single Zn atom adsorbed at a close-packed step of V(110) by RPBE (remark: the same calculation in r2SCAN+rVV10 missed its lab check on barriers) → Ehrlich–Schwöbel barrier via hopping (saddle-point energy at the step minus that on the terrace) 0.433 eV, ESB for descent by exchange (descent transition state relative to terrace transition state) 0.505 eV